First-principles data

β-Si$_3$N$_4$(0001) surface with 6.0 NH$_2$ groups and 6.0 NH groups per nm², etch step (*N)2(*NH)Si(OH) + HF(g) → (*N)2(*NH)SiF + H2O(g) (HF replacing OH), 1.50 nm² slab model by r2SCAN+rVV10 (remark: charges from the smooth valence density) -> Bader effective charge of the reacting Si atom at the reaction's saddle point 3.10 e, Bader effective charge of the reacting O atom at the reaction's saddle point -1.36 e, Bader effective charge of the reacting F atom at the reaction's saddle point -0.88 e, Bader effective charge of the reacting H atom at the reaction's saddle point 0.68 e
F-terminated amorphous SiO$_2$ (4.1 F nm⁻²), reaction F* + HfCl4 → Cl* + HfFCl3, slab cell with a surface area of 1.45 nm² by r2SCAN+rVV10 (remark: an unconfirmed saddle; one patch of a glass that a learned potential made; the slab has a lower form) -> atoms-in-molecules (AIM) charge of the reacting Si atom at the transition state 3.31 e, atoms-in-molecules (AIM) charge of the reacting F atom at the transition state -0.80 e, atoms-in-molecules (AIM) charge of the reacting Hf atom at the transition state 2.52 e, atoms-in-molecules (AIM) charge of the reacting Cl atom at the transition state -0.72 e